crystal  symmetry  case  theory  result
cubic Co11Pb5  Pm-3m  -  DFT (r2SCAN)  average DOS within approximately ±0.4 eV of the Fermi level 0.695 states/eV per atom; near-EF spin polarization -56.37 %; largest atomic spin magnetic moment 2.070 Bohr magnetons; orbital moment of the most magnetic element 0.067 Bohr magnetons
SrNbO3  Pnma  (100) surface, 5.7 Å film  DFT (r2SCAN)  mean nearest-neighbour (NN) spacing 2.042 angstrom; slab thickness between the outermost nuclei 4.776 angstrom; closest atom–atom distance 1.833 angstrom